Calculated properties

- cadmium sitting on gallium or indium sites where the In0.5Ga0.5P layer meets the underlying GaAs(001), 0.78 × 10¹⁴ atoms per square centimeter: DFT-r2SCAN segregation energy (from the interior of GaAs) -0.10 eV, segregation energy (from the interior of In0.5Ga0.5P) -0.13 eV
- Se in place of N at the interface of Pd(001) on GaN(0001), 1.42×10¹⁴ per cm²: DFT-r2SCAN (remark: the reference site may not be converged; a lone dopant may differ; an idealized interface; this method failed its lab check on Si and Ge) segregation energy (from the interior of GaN) -2.40 eV
- Ga_Ge at the TiGe2(010)/Ge(001) interface, 1.24 × 10¹⁴ atoms per square centimeter: DFT-HSE06 (remark: the contact is strongly strained; an idealized interface; the same calculation in r2SCAN failed its lab check) segregation energy (from the interior of Ge) -0.57 eV, segregation energy (from the interior of TiGe2) -0.15 eV, partition energy (inside TiGe2 less inside Ge) -0.42 eV
- Ga in place of Ge or Si at the interface of C49-TiSi2(010) on Si0.5Ge0.5(001), 1.62×10¹⁴ per cm²: DFT-r2SCAN (remark: a nearly equal site gives another shift; an idealized interface; this method failed its lab check) segregation energy (from the interior of Si0.5Ge0.5) -0.74 eV, segregation energy (from the interior of C49-TiSi2) -0.37 eV, partition energy (inside C49-TiSi2 less inside Si0.5Ge0.5) -0.37 eV
- C in place of Si at the interface of CoSi2(110) on Si(110), 1.59×10¹⁴ per cm²: DFT-HSE06 (remark: another sort of site lies lower; the contact is strongly strained; a lone dopant may differ; an idealized interface; the same calculation in r2SCAN failed its lab check) segregation energy (from the interior of Si) -0.21 eV, segregation energy (from the interior of CoSi2) -2.23 eV, partition energy (inside CoSi2 less inside Si) 2.01 eV
- cadmium sitting on gallium or indium sites where the In0.5Ga0.5As layer meets the underlying InP(001), 1.43 × 10¹⁴ atoms per square centimeter: DFT-r2SCAN segregation energy (from the interior of InP) -0.22 eV, segregation energy (from the interior of In0.5Ga0.5As) 0.08 eV, partition energy (inside In0.5Ga0.5As less inside InP) -0.29 eV
- Te_Si at the MoSi2(110)/Si(111) interface, 0.49 × 10¹⁴ atoms per square centimeter: DFT-r2SCAN (remark: the contact is strongly strained; an idealized interface; this method failed its lab check) segregation energy (from the interior of Si) -1.82 eV, segregation energy (from the interior of MoSi2) -3.06 eV
- Zr_Ni at the NiSi2(110)/Si(110) interface, 1.59 × 10¹⁴ atoms per square centimeter: DFT-HSE06 (remark: another sort of site lies lower; an idealized interface; the same calculation in r2SCAN failed its lab check) segregation energy (from the interior of NiSi2) -1.19 eV, shift of the electron barrier (doped less clean) -0.20 eV
- interstitial F at the Si0.5Ge0.5/Si(111) interface, 1.95 × 10¹⁴ atoms per square centimeter: DFT-HSE06 (remark: the alloy is an ordered stand-in) segregation energy (from the interior of Si) -0.03 eV, segregation energy (from the interior of Si0.5Ge0.5) -0.01 eV, partition energy (inside Si0.5Ge0.5 less inside Si) -0.02 eV
- C in place of Ge or Si at the interface of SiO2 on Si0.75Ge0.25(001), 1.66×10¹⁴ per cm²: DFT-r2SCAN (remark: an idealized interface; this method failed its lab check) segregation energy (from the interior of Si0.75Ge0.25) -0.95 eV, potential step from the dopant (rise of SiO2's bands against Si0.75Ge0.25's) 0.01 eV
- Ge_Si at the NiSi(010)/Si(001) interface, 1.69 × 10¹⁴ atoms per square centimeter: DFT-r2SCAN (remark: an idealized interface; this method failed its lab check) segregation energy (from the interior of Si) -0.02 eV, segregation energy (from the interior of NiSi) -0.46 eV, partition energy (inside NiSi less inside Si) 0.44 eV, shift of the electron barrier (doped less clean) -0.01 eV
- interstitial Cu at the Si0.5Ge0.5/Ge(001) interface, 1.55 × 10¹⁴ atoms per square centimeter: DFT-HSE06 (remark: another sort of site lies lower; the alloy is an ordered stand-in) segregation energy (from the interior of Ge) -0.27 eV, segregation energy (from the interior of Si0.5Ge0.5) 0.02 eV, partition energy (inside Si0.5Ge0.5 less inside Ge) -0.29 eV